With MACE-MPA-0 (machine-learned potential), we obtain for neutral Cd on the Mg site (CdMg) (site 1 of 2) in Mg2Cd2Se3Te in Cm (32-atom cell, μi = μi(pure element)) a ΔEf of 1.11 eV. Calculations on a neutral vacancy on the F sublattice (VF) (site 1 of 2) in Cd4OF6 in P42/nmc (44-atom cell, μi = μi(pure element)) with r2SCAN+D3(BJ) yield a ΔEf of 4.71 eV. Calculations on a neutral vacancy on the Ge sublattice (VGe) in CaAu2GaGe in P4/nmm (30-atom cell, μi = μi(pure element)) with r²SCAN yield a ΔEf of 1.04 eV. Calculations on a neutral vacancy on the Rb sublattice (VRb) in RbO8 in P4/mmm (36-atom cell, O-rich growth conditions) with r2SCAN+D3(BJ) (remark: doubtful) yield a ΔEf of 1.02 eV.